[r2SCAN on rescaled PBEsol geometries] Co (P6_3/mmc), (0001) cleavage with Li replacing Co atoms at the fracture plane, Li areal density 4.78 nm⁻², i.e. 1 per 4 in-plane primitive cells, uncharged cell, interlayer spacing 1.98 Å at the cut (remark: the same calculation in PBEsol missed its lab check): change in the relaxed work of separation per Li atom (its segregation energy from the crystal to the new surface, negative if it embrittles) = -0.90 eV, relative change in the relaxed work of separation (from the pure crystal's) = -15.5 %
[r2SCAN+rVV10 on r2SCAN geometries] Cu (Fm-3m), (111) cleavage with Li replacing Cu atoms at the fracture plane, Li areal density 4.52 nm⁻², i.e. 1 per 4 in-plane primitive cells, uncharged cell, interlayer spacing 2.06 Å at the cut (remark: the same calculation in r2SCAN missed its lab check): change in the relaxed work of separation per Li atom (its segregation energy from the crystal to the new surface, negative if it embrittles) = -0.50 eV, relative change in the relaxed work of separation (from the pure crystal's) = -9.8 %